Simulation summary

At the PBE+U level, BaSr2Mn3O9 (P63/mmc) shows a maximum atom-resolved spin moment of 3.000 μ_B.
According to DFT-PBEsol, ilmenite-type MnSnO3 (R-3) (pressure: 3 GPa) has a maximum atom-resolved spin moment of 4.293 μ_B.